Computed values

According to hybrid DFT (HSE06), Sn substituting for B (Sn_B) (site 1 of 2) in Ga3B4P7 (space group I-4m2) (Sn doping level: 25%) has a calculated largest E_g near the Fermi energy of 0.584 eV and a calculated occupied-unoccupied gap of 0.000 eV. At the hybrid DFT (HSE06) level, I substituting for Se (next to 1 Sb and 2 Y) in K2YSbSe4 (space group P2/m) (1 in 16) (remark: doubtful: the cells may differ in a second way, such as a distortion that only some of them made, so their differences needn't come from the stated change) shows a calculated largest E_g near the Fermi energy of 1.854 eV. According to DFT (PBEsol), half-Heusler ZrIrAs (space group F-43m) has a calculated largest E_g near the Fermi energy of 0.464 eV and a calculated occupied-unoccupied gap of 0.464 eV. At the HSE12s level, La substituting for Sc in a sheet of ScInS3 (1 in 4) shows a calculated largest E_g near the Fermi energy of 3.154 eV and a calculated occupied-unoccupied gap of 3.154 eV. According to hybrid DFT (HSE06), a neutral Al vacancy (V_Al) (next to 4 As) in Al6As5Sb (space group C222) (periodic cell with 24 atoms) has a calculated largest E_g near the Fermi energy of 1.201 eV and a calculated occupied-unoccupied gap of 0.000 eV. At the hybrid DFT (HSE06) level, Br substituting for Se (Br_Se) in NaCl-type CdSe (sublattice concentration 1/16) shows a calculated largest E_g near the Fermi energy of 0.308 eV and a calculated occupied-unoccupied gap of 0.000 eV. Measurements on undoped CdSe (P63mc) find a band gap of 1.8 eV (295 K). According to r2SCAN+D3(BJ), a neutral Hf vacancy (site 1 of 2) in Hf2SnS4Se2 (space group Cm) (27-atom cell) has a calculated largest E_g near the Fermi energy of 0.990 eV and a calculated occupied-unoccupied gap of 0.026 eV. According to DD-RSH-CAM, Zn substituting for Mo (Zn_Mo) in ZrMo2O8 (space group P-3m1) (Zn doping level: 16.7%) (remark: doubtful) has a calculated largest E_g near the Fermi energy of 3.212 eV.